Calculated properties

compound; symmetry; case; functional; remark; result
CuTiGe; I4/mmm; -; r²SCAN+D3(BJ); -; average DOS within approximately ±0.4 eV of the Fermi level 0.389 states/eV per atom
Pt2SbSe3; P-3; point defect In_Sb, 1 in 6; r2SCAN; -; average DOS within approximately ±0.4 eV of the Fermi level 0.357 states/eV per atom
Sn3Ge3Si; Cm; In substituting for Sn (site 5 of 6), 1 in 18; PBEsol; -; average DOS within approximately ±0.4 eV of the Fermi level 0.120 states/eV per atom
V2W2CN3; Fmm2; -; LDA; -; average DOS within approximately ±0.4 eV of the Fermi level 0.304 states/eV per atom
Hf15B3C2N10; C2/m; close pair; HSE06; -; average DOS within approximately ±0.4 eV of the Fermi level 0.181 states/eV per atom
W2FeB2; P4/mbm; -; r²SCAN+rVV10; -; "average DOS within approximately ±0.4 eV of the Fermi level 0.404 states/eV per atom; spin polarization near the Fermi level -5.75 %; maximum local spin moment 2.012 Bohr magnetons"
Nb3Se4; P63/m; -; mTASK; -; average DOS within approximately ±0.4 eV of the Fermi level 0.353 states/eV per atom
L10 AuCu; P4/mmm; Ag substituting for Au, 12.5% Ag; OFR2; -; average DOS within approximately ±0.4 eV of the Fermi level 0.292 states/eV per atom
Ti4NbMo3C4; R3m; point defect Mo_Ti^{0} (site 1 of 2), 24-atom cell; HSE06; -; average DOS within approximately ±0.4 eV of the Fermi level 0.562 states/eV per atom
HfVGaN; P-3m1; point defect Hf_Ga^{0}, 32-atom cell; PBEsol; -; average DOS within approximately ±0.4 eV of the Fermi level 0.551 states/eV per atom
NbMo2Al8; C2/m; -; PBEsol; -; "average DOS within approximately ±0.4 eV of the Fermi level 0.386 states/eV per atom; Hill shear modulus 96.84 GPa; E_Hill 237.1 GPa; ν_H 0.224; polycrystalline longitudinal sound velocity 7.391 km s⁻¹; speed of sound (shear waves, polycrystal) 4.406 km s⁻¹"
Pt2SSe2Te; Cm; point defect Sb_Te (site 2 of 2), 25% Sb; rVV10; -; average DOS within approximately ±0.4 eV of the Fermi level 0.273 states/eV per atom
TiNbWN3; P-6; -; TASK; -; average DOS within approximately ±0.4 eV of the Fermi level 0.059 states/eV per atom
AuO; C2/c; -; r2SCAN; -; average DOS within approximately ±0.4 eV of the Fermi level 0.206 states/eV per atom
Sc6BiSb3Te2; C2; -; PBEsol; -; "average DOS within approximately ±0.4 eV of the Fermi level 0.443 states/eV per atom; ΔH_mix relative to Sc3Sb2Te (C2/c) and Sc3Bi2Te (C2/c) -0.064 meV atom⁻¹"
A15 V3Au; -; point defect Co_Au, 1 in 8; HSE06; -; average DOS within approximately ±0.4 eV of the Fermi level 0.820 states/eV per atom
CoAg2Cu; P3m1; -; WC; -; "average DOS within approximately ±0.4 eV of the Fermi level 0.610 states/eV per atom; spin polarization near the Fermi level -51.36 %; maximum local spin moment 1.761 Bohr magnetons"
ordered NiSi0.875Ge0.125; R3; -; LDA; -; average DOS within approximately ±0.4 eV of the Fermi level 0.369 states/eV per atom
Ca4Au3Sb; I4/mmm; point defect Pt_Au (14-fold site), 1 in 12; PBEsol; doubtful; average DOS within approximately ±0.4 eV of the Fermi level 0.461 states/eV per atom
Y7Ga3N2; P2/m; -; LDA; -; average DOS within approximately ±0.4 eV of the Fermi level 0.473 states/eV per atom
Au4GeP10; R3m; point defect V_Au^{0} (4-fold site), 30-atom cell; TM; -; average DOS within approximately ±0.4 eV of the Fermi level 0.197 states/eV per atom
TiAu2; I4/mmm; Pd substituting for Au, 1 in 18; r2SCAN; -; "average DOS within approximately ±0.4 eV of the Fermi level 0.524 states/eV per atom; spin polarization near the Fermi level 39.18 %; net μ_spin per cell 4.096 Bohr magnetons; maximum local spin moment 0.490 Bohr magnetons"
Ta2W3Mo2; C2/m; point defect N_i^{0}, 28-atom cell; r²SCAN+D3(BJ)-ATM+SOC; -; average DOS within approximately ±0.4 eV of the Fermi level 0.478 states/eV per atom
TiMn3Ir2Al2; P-4m2; -; LDA; doubtful; "average DOS within approximately ±0.4 eV of the Fermi level 0.684 states/eV per atom; spin polarization near the Fermi level 62.55 %; maximum local spin moment 2.493 Bohr magnetons"